compound, space group, case, method, specific surface energy [J/m^2]
Al2Ge2O7, #15, (11-1) facet, DFT-r2SCAN, 1.18
Br2Hf2Se, #194, (0001) facet, r2SCAN+D4, 0.11